DFT results

crystal, symmetry, functional, remark, net magnetization [μ_B/atom]
K2Y4Cu4Se9, "C2/m, monoclinic", r²SCAN, -, 0.0
Li12Pa3MoSe16, "P1, triclinic", r²SCAN, the magnetic order is undecided, 0.0